unsupported r-HfO$_{2}$(111) film (R3, 5 cation layers), indexed on a 5.1 × 5.1 × 5.1 Å cell, in-plane lattice relaxed, with areas as cut, bare, faces named by its polarization as cut / r2SCAN+rVV10 (remark: not checked against measurements; the film left that phase as it relaxed, and what it became depends on the search) / surface excess energy per unit area relative to the parent crystal, averaged over both sides: 1.236 J m-2 / ΔE$_{tot}$ w.r.t. the bulk P21/c phase: 528.9 meV per cation / vacuum-level shift on going from the negatively to the positively polarised face: -2.41 eV
a free-standing (100) film of 8 cation layers cut from tetragonal (P42/nmc) ZrO2, indexed on a 3.6 × 3.6 × 5.2 Å cell, in-plane lattice relaxed, with areas as cut, bare / PBEsol on r2SCAN+rVV10 geometries (remark: not checked against measurements; the film left that phase as it relaxed, and what it became depends on the search) / surface excess energy per unit area relative to the parent crystal, averaged over both sides: 0.793 J m-2 / ΔE$_{tot}$ w.r.t. the bulk P21/c phase: 310.2 meV per cation / absolute electrostatic potential energy difference between the vacuum regions on either side of the slab: 0.00 eV